First-principles data

According to r2SCAN+SOC, In2GaTe2Se (space group No. 164) (+3% isotropic strain within the (11-20) plane) has an E(ε) − E(0) of 11.04 meV/atom and a mean in-plane stress (negative in compression) of 2.225 GPa.
According to GGA-PBEsol, SrCaTi2SnO8 (space group No. 8) (remark: doubtful) has an electron effective mass m* of 2.18 mₑ.
According to r2SCAN+rVV10, SnHgSeTe (space group No. 26) has an atomic volume of 27.9 Å^3/atom.
At the HSE06+D3 level, indium monoselenide (space group No. 8) shows an atomic volume of 30.1 Å^3/atom.
At the r²SCAN level, Au5SiP (space group P4/mmm) shows a formation energy of 0.25 eV atom⁻¹.
According to r2SCAN+SOC, ZrPd6Sb (space group No. 123) has an average DOS within approximately ±0.2 eV of the Fermi level of 0.458 states/eV per atom.
According to DFT-LDA, ordered Ga1.5Al0.5O3 (space group No. 148) (remark: doubtful: it includes the strain energy of another functional's geometry) has a formation energy of -2.41 eV atom⁻¹.
According to r²SCAN, SrNiCuSi (space group No. 160) (with the lattice vectors of SrNiCuGa) has a mean nearest-neighbour (NN) spacing of 2.561 Å and an average distance from the Si site to its 6 nearest neighbors of 2.444 Å.
At the HSE level, Ir3Si (space group I4/mcm) shows a calculated bandgap energy of 0.00 eV.
According to HSEsol, V5NbC2N4 (space group No. 38) (with the lattice vectors of Ta5NbC2N4) has a calculated bandgap energy of 0.00 eV.
According to MVS, Cd2MnI5Cl (space group No. 8) has a net magnetization of 0.56 μ_B/atom.
At the PET-OMat-S (machine-learned potential) level, Hf2NbSb (space group No. 123) (remark: without LO-TO splitting) shows an ω_max(Γ) of 191 cm⁻¹.
According to r²SCAN, Ba3InO (space group No. 221) (+2% isotropic strain within the (001) plane) has an atomic volume of 34.1 Å^3/atom.
At the M05-2X level, calcium zirconium oxide (space group No. 167) shows a calculated bandgap energy of 8.91 eV.
According to r2SCAN+rVV10, Sn2Sc2S5 (space group No. 164) has an atomic volume of 22.7 Å^3/atom.
At the GGA-PBEsol level, cesium tribromide (space group No. 166) (remark: without LO-TO splitting) shows an ω_max(Γ) of 183 cm⁻¹.
According to PET-MAD-S 1.6 (machine-learned potential), TaW2MoP4 (space group No. 25) has a G_VRH of 120.8 GPa, an isotropic Young's modulus in the Voigt–Reuss–Hill (VRH) scheme of 305.0 GPa, a ν (Hill average) of 0.263, a polycrystalline P-wave velocity of 5.899 km s⁻¹, a transverse acoustic velocity vT in polycrystalline form of 3.347 km s⁻¹ and a θD^el of 451.3 K.
At the HSE12s+SOC level, Ni4AlAs3 (space group No. 187) shows an average DOS within approximately ±0.2 eV of the Fermi level of 0.326 states/eV per atom.
According to HSE, Na2SrBiF (space group No. 123) has a lattice constant a of 4.872 Å, a cell parameter along the c axis of 5.133 Å, a density of 4.928 g/cm^3 and a mean nearest-neighbour (NN) spacing of 2.664 Å.
According to PET-OMAD-S (machine-learned potential), Sc5InN6 (space group No. 47) has an atomic volume of 11.4 Å^3/atom.
According to GGA-PBEsol, GaAl3As2PSb (space group No. 6) (+0.5% isotropic strain within the (001) plane) has a lowest ω_opt(Γ) (< 0 if imaginary) of 50.87 cm⁻¹.
At the B3LYP level, NaGaGeSe2S2 (space group No. 5) shows an atomic volume of 27.7 Å^3/atom.
At the mTASK level, Ge3As4 (space group No. 227) shows an average DOS within approximately ±0.4 eV of the Fermi level of 0.469 states/eV per atom.
According to r2SCAN+D3(BJ), 1T-vanadium diselenide (space group No. 164) (uniaxially strained by +2% along [0001]) has an avg. transverse strain εT of -0.202 %.